When ScAlHf2N2 [P6_3/mmc, hexagonal] is calculated with DFT-r2SCAN, the net magnetic moment μ is 0.0 μB/atom.
We ran r²SCAN+rVV10 on Ta2Pt3Se4S4 [Pbam] and found that its net magnetic moment μ is 0.0 μB/atom.